{"formula": "MgSc2N", "sg": "P63/mmc", "xc": "PET-OMat-S (machine-learned potential)", "bulk modulus K [GPa]": 74}
{"formula": "Sc4GaGeC2", "sg": "P-6m2, hexagonal", "xc": "MACE-MPA-0 (machine-learned potential)", "bulk modulus K [GPa]": 84}
{"formula": "Ni2AgSn", "sg": "Ama2, orthorhombic", "xc": "PET-OMat-S (machine-learned potential)", "bulk modulus K [GPa]": 128}
{"formula": "TiRhSi", "sg": "Pnma", "xc": "DFT (r2SCAN)", "bulk modulus K [GPa]": 202}
{"formula": "CdHg2Te3", "sg": "Cmc21, orthorhombic", "xc": "DFT-LDA", "bulk modulus K [GPa]": 47}
{"formula": "ordered Ba0.5Sr0.25Ca0.25S", "sg": "Cmmm, orthorhombic", "xc": "GAM", "bulk modulus K [GPa]": 44}
{"formula": "HfIrCoAl", "sg": "F-43m", "xc": "DFT (PBEsol)", "bulk modulus K [GPa]": 206}
{"formula": "BaPtZn3", "sg": "I4mm", "xc": "DFT (PBEsol)", "bulk modulus K [GPa]": 63}
{"formula": "ordered CdSe0.25Te0.5S0.25", "sg": "Pm, monoclinic", "xc": "Stillinger-Weber (force field)", "bulk modulus K [GPa]": 48}
{"formula": "Ti2Ru3Ga", "sg": "P-3m1, trigonal", "xc": "DFT (PBEsol)", "bulk modulus K [GPa]": 234}
{"formula": "Pt6CuNi3Al6", "sg": "I4mm, tetragonal", "xc": "EAM (force field)", "remark": "doubtful: it relaxed to a cell whose proportions differ from the given one's by over 8%", "bulk modulus K [GPa]": 161}
{"formula": "Au6Cu", "sg": "I4/mmm, tetragonal", "xc": "EAM (force field)", "remark": "doubtful: the cells may differ in a second way, such as a distortion that only some of them made, so their differences needn't come from the stated change", "bulk modulus K [GPa]": 157}
{"formula": "LiSr2RuO6", "sg": "I4/m, tetragonal", "xc": "DFT (PBEsol)", "remark": "doubtful", "bulk modulus K [GPa]": 97}
{"formula": "InGaAl4P2As4", "sg": "C2/m, monoclinic", "xc": "MACE-MPA-0 (machine-learned potential)", "bulk modulus K [GPa]": 84}
{"formula": "V2Pt9Ga", "sg": "P4/mmm, tetragonal", "xc": "MACE-MPA-0 (machine-learned potential)", "bulk modulus K [GPa]": 240}
{"formula": "PdAu2In6", "sg": "Immm, orthorhombic", "xc": "PET-MAD-S 1.6 (machine-learned potential)", "bulk modulus K [GPa]": 68}
{"formula": "Fe7Co", "sg": "P-6m2, hexagonal", "xc": "DFT (PBEsol)", "bulk modulus K [GPa]": 321}
{"formula": "ordered Ba0.5Sr0.5ZnO2", "sg": "Amm2, orthorhombic", "xc": "rigid-ion Morse (force field)", "bulk modulus K [GPa]": 91}
{"formula": "YAgSTe", "sg": "P21, monoclinic", "xc": "DFT (r2SCAN)", "bulk modulus K [GPa]": 56}
{"formula": "ScAg3Zn8", "sg": "P3m1, trigonal", "xc": "PET-OMat-S (machine-learned potential)", "bulk modulus K [GPa]": 79}
{"formula": "Zn8Se3Te5", "sg": "Cm", "xc": "DFT (PBEsol)", "bulk modulus K [GPa]": 54}
{"formula": "Zr2GaN", "sg": "R-3m, rhombohedral", "xc": "hybrid DFT (HSE06)", "bulk modulus K [GPa]": 155}
{"formula": "Cu3Au-type MgPt3", "xc": "DFT-LDA", "bulk modulus K [GPa]": 229}
{"formula": "Y3NiZn2Al3", "sg": "P-62m, hexagonal", "xc": "SevenNet-0 (machine-learned potential)", "bulk modulus K [GPa]": 77}
{"formula": "Co7Ag5Cu2", "sg": "P3m1, trigonal", "xc": "SevenNet-l3i5 (machine-learned potential)", "bulk modulus K [GPa]": 142}
{"formula": "ordered Mg0.5Zn0.5WN2", "sg": "Imm2, orthorhombic", "xc": "PET-OMAD-S (machine-learned potential)", "bulk modulus K [GPa]": 260}
{"formula": "Cs2Te3", "sg": "Immm, orthorhombic", "xc": "DFT (PBEsol)", "bulk modulus K [GPa]": 18}
{"formula": "ordered In0.875Ga0.125As0.75Sb0.25", "sg": "Pm, monoclinic", "xc": "DFT (PBEsol)", "bulk modulus K [GPa]": 53}
{"formula": "Sc4CS3", "sg": "I4/mmm, tetragonal", "xc": "PET-OMat-S (machine-learned potential)", "bulk modulus K [GPa]": 103}
{"formula": "Nb2VWC3", "sg": "R3m, rhombohedral", "xc": "PET-MAD-S 1.6 (machine-learned potential)", "bulk modulus K [GPa]": 235}
{"formula": "HfTi2Fe3Ir2RhGa3", "sg": "Cm, monoclinic", "xc": "MACE-MPA-0 (machine-learned potential)", "bulk modulus K [GPa]": 187}
{"formula": "V3Cr2Al2", "sg": "R-3m", "xc": "DFT (PBEsol)", "bulk modulus K [GPa]": 165}